Simulation summary

Q: What does r2SCAN give for Ag1 Lu1 Sn1 (P63mc)?
A: The interband ε_2 at 3 eV is 14 and the interband ε_2 at 5 eV is 7.4.

Q: What does r2SCAN give for Cu5 Pd4 Si1 (P-1)?
A: The d_NN(Pd–Si) is 2.40 angstrom and the d_NN(Cu–Cu) is 2.51 angstrom.

Task: estimate the r²SCAN+rVV10 result for Fr2 Mn1 S4 Ti1 (Fddd).
Answer: V/N 32 Å^3/atom

Task: estimate the r2SCAN result for HfNiP (P63/mmc).
Answer: product of resistivity and electron mean free path along the least favourable axis 13.1 ×10⁻¹⁶ Ω m²